DFT results

Q: What does optB88-vdW//r2SCAN+rVV10 give for the reaction [C6H5S]* + Hf(NMe2)4 → NMe2* + [C6H5S]Hf(NMe2)3 (Hf(NMe2)4 = tetrakis(dimethylamido)hafnium) at a full inhibitor layer of benzenethiol (bound by PhSH + OH* → C6H5S* + H2O; 4.2 per nm²) on non-crystalline HfO2 with 6.7 surface OH groups per square nanometer (1.19 nm² supercell) (remark: not checked against measurements; one patch of a glass that a learned potential made)?
A: The energy of the adsorbed products relative to the separated reactants is -0.89 eV and the net reaction energy with reactants and products at infinite separation is 0.14 eV.

Q: What does r2SCAN on HSE06 geometries give for an O self-interstitial (O(i)) in low quartz (SiO2) (charge +1, spin 1/2, about C1 symmetry, nucleus: Si with 4 O at 1.60 to 1.64 Å, 3.92 Å from the atom with the most spin) (remark: the isotropic part lacks core polarization)?
A: The Si-29 contact hyperfine constant is 0.90 MHz and the ²⁹Si dipolar hyperfine coupling T (A∥ = a_iso + 2T) is -0.28 MHz.

Q: What does r²SCAN give for a Ga atom (bonded to 5 O; to 4 O without the defect; 2.58 Å from the defect) at interstitial H (charge -1; as a hydroxyl; nearest metals Ga at 2.5 Å, Ga at 2.6 Å, Zn at 2.6 Å, In at 2.8 Å and Ga at 2.8 Å) in a-In–Ga–Zn–O with cation ratio In:Ga:Zn = 1:2:1 (remark: such values missed their lab check; a learned potential made the glass; it may ionize in a larger cell; metals trap two of the electrons, and in HSE06 such forms are almost never as stable as charge +1; the sign means little, as η is near 1)?
A: The ⁷¹Ga quadrupolar coupling constant C_Q is 16.2 MHz and the electric-field-gradient (EFG) asymmetry η is 0.94.

Task: estimate the r2SCAN+rVV10 result for the reaction H* + H* → H2(g) (recombinative desorption) at neighbouring atoms of two dimers in one row (Si-H and Si-H) on unrelaxed (coherent) Si0.75Ge0.25(001)-(2×1) layer with the in-plane lattice of Si, −1.0% strain, H-terminated surface (2.36 nm² surface cell) (remark: one random arrangement of the alloy).
Answer: ΔE_ZPE of activation -0.10 eV and change in zero-point energy on reaction to the separated products -0.16 eV

Q: What does rev-vdW-DF2 give for N_Si in C54-TiSi2(131) (Si/Ti termination, site depth 4.6 Å) (a < b < c setting, N relaxes off-site)?
A: The height of N relative to the top atomic plane of the clean surface is -4.66 angstrom, the deviation of the nitrogen atom from the regular lattice position is 1.16 angstrom, the nearest-neighbor N–Si distance is 1.82 angstrom, the nearest-neighbor N–Ti distance is 1.92 angstrom, the Bader charge on N is -1.67 e and the maximum host-atom displacement Δr_max is 0.27 angstrom.

Task: estimate the GGA-PBEsol result for diffusion of the interstitial H along the coincidence interface of Al3Sc(111) with O-terminated α-quartz SiO2(0001) (commensurate 3:4 interface supercell, rotated 30°, SiO2 strained 1.7%/1.7%) (remark: the same calculation in r2SCAN missed its lab check; an idealized interface; a lower structure may exist).
Answer: ΔE_m ([10-1]) 0.90 eV, ΔE_m ([-12-1]) 0.90 eV, migration barrier along the easiest direction, referenced to bulk 0.71 eV and migration barrier in the easiest direction minus the bulk's, plus the segregation energy -0.38 eV

Q: What does r2SCAN+rVV10 give for the etch step HCl(g) → Cl (on 3 Ag) + H (on 3 Ag) (HCl breaking its H-Cl bond) on clean Ag(111) surface (1.15 nm² surface cell) (remark: not checked against measurements)?
A: The activation barrier relative to the adsorbed state is 0.43 eV, the transition state energy with respect to the separated reactants is 0.20 eV, the activation barrier in the reverse direction is 1.12 eV and the overall energy barrier (largest energy rise from any state to any later state) is 0.43 eV.

Task: estimate the HISS result for a vacancy of O next to interstitial H in wurtzite ZnO in P63mc (net spin 0 μB at charge +3 and 1 μB at charge +2, in a metastable form at charge +2) (remark: one charge is never the lowest (negative U); the pair isn't bound at some charges; such values missed their lab check).
Answer: vertical electron photoionization energy of the defect in charge state +2 2.30 eV and vertical emission energy for radiative capture of a hole by the defect in charge state +2 1.16 eV

Q: What does r2SCAN-D4//ωB97X-D3(BJ) give for gaseous Ir(OH)3 (name: trihydroxoiridium) (remark: not checked against measurements)?
A: The vertical ionization energy is 8.67 eV, the first adiabatic ionization energy is 8.42 eV, the EA (vertical) is 0.39 eV, the adiabatic electron affinity EA_ad is 1.10 eV and the VDE (anion) is 2.00 eV.

Q: What does LDA + Kubo-Greenwood on PBEsol geometries give for TaSi2 with an amorphous structure (generated by the melt-quench method, ionic motion neglected) (remark: the same calculation in r2SCAN missed its lab check on glasses; such Si-rich glasses come out far too low; a learned potential made the glass)?
A: The residual (temperature-independent) part of the resistivity is 179 μΩ·cm.

Q: What does PBEsol on r2SCAN+rVV10 geometries give for a shorted MIM capacitor with a wurtzite Al0.67Sc0.33N(0001) dielectric and Al(111) electrodes (8 cation layers, ordered zigzag chains of the minority cation, mismatch taken up by straining the fcc Al, abrupt interfaces, no domain walls) (remark: not checked against measurements; an electrode reconstructed)?
A: The out-of-plane E-field in the film (negative if depolarizing) is 0.8 MV/cm.

Q: What does r2SCAN molecular dynamics give for one impact of a neutral 14.3 eV Xe atom on clean Pt(111) surface (polar angle of incidence 45°, impact parameters of 0.89 Å and 1.11 Å with respect to two first-layer Pt atoms, surface temperature 0 K, depth counted downward from the top host atom) (remark: one trajectory, not a mean)?
A: The lattice kinetic energy of the slab at time 1.3 fs is 0.00 eV, the lattice kinetic energy of the slab at time 16.5 fs is 0.00 eV, the lattice kinetic energy of the slab at time 30.6 fs is 0.00 eV, the lattice kinetic energy of the slab at time 44.8 fs is 0.00 eV, the lattice kinetic energy of the slab at time 59 fs is 0.01 eV and the lattice kinetic energy of the slab at time 73.7 fs is 0.10 eV.